DFT results

Crystal & Space group & Case & Functional & Result \\
\hline
rhombohedral ordered SnSe$_{0.5}$S$_{1.5}$ & R$\bar{3}$m & - & hybrid DFT (HSE06) & volume 24 A^3/atom \\
Tl2AgBiCl6 & Fm-3m & - & DFT (LDA) & hole effective mass (harmonic mean over directions) 0.397 m₀ \\
cubic LuZr$_3$N$_4$ & Pm$\bar{3}$m & - & OFR2 & density of states within about 0.2 eV of the Fermi energy 0.278 states/eV per atom \\
rhombohedral CuCdZn$_5$Se$_7$ & R3m & - & PET-OMat-S (machine-learned potential) & incompressibility 54 GPa \\
tetragonal InGaAsP & P$\bar{4}$m2 & -0.75% uniaxial strain along [001] & hybrid DFT (HSE06) & cell parameter a 4.094 Å; lattice parameter c 11.54 Å; density 4.985 g cm⁻³; average nearest-neighbour interatomic distance 2.477 Å; distance from phosphorus to the closest atom in its first coordination shell 2.415 Å; maximum first-shell bond length around phosphorus 2.544 Å \\
orthorhombic Cd$_3$HgS$_3$Se & Amm2 & - & DFT-PBEsol & formation energy from the elements -0.5 eV atom⁻¹ \\
monoclinic Ca$_2$In$_3$GaTe$_8$ & Pm & +3.6% biaxial strain in the (010) plane & evGW0@r²SCAN & computed VBM–CBM gap 1.8 eV \\
alpha-TiCr$_2$ & - & - & DFT (r2SCAN) & density of states within about 0.2 eV of the Fermi energy 0.481 states/eV per atom \\
orthorhombic Ti$_2$Cr & Cmcm & +1.2% uniaxial strain along [010] & DFT-PBEsol & density of states within about 0.2 eV of the Fermi energy 1.464 states/eV per atom; elastic strain energy 1.004 meV per atom; uniaxial stress (tension positive) 1.331 GPa \\
rhombohedral MnS$_2$ (manganese disulfide) & R$\bar{3}$m & - & v2-sregTM & total magnetic moment per atom 1.0 μ_B/atom \\
cubic MgTe (magnesium telluride) & F$\bar{4}$3m & - & DFT (LDA) & mean high-frequency relative permittivity 5.619; isotropically averaged refractive index n(λ → ∞) 2.370; refractive index difference n$_e$ − n$_o$ 0.000 \\
orthorhombic IrNiSi$_2$ & Pmm2 & - & HSEsol & volume 12 A^3/atom \\